Within r²SCAN, Au2 Rh1 Y1 (#139) is found to have an energy of formation of -0.7 eV/atom. F6 Hg1 Pd1 Tl2 (#225) was studied in r²SCAN, where its energy of formation equals -1.7 eV/atom.